* clean (0001) surface of ruthenium in comparison with amorphous SiO2 bearing 4.1 OH per square nanometer, initial uptake of tricarbonyl(1,3-cyclohexadiene)ruthenium after the inhibitor acetic acid (100 Pa; a full layer wherever it stays), precursor supplied at 10 Pa: transition-state theory on rev-vdW-DF2//r2SCAN+rVV10 (no better than guessing on published processes) (remark: this method missed its lab check on sticking probabilities; first steps on ideal surfaces, not a film's selectivity; one patch of a glass that a learned potential made; the slab has a lower form; this approach missed its lab check on selectivity; uptake on Ru(0001) is rough) log10 of the uptake rate on Ru(0001) over that on SiO2 (150 °C) -13.5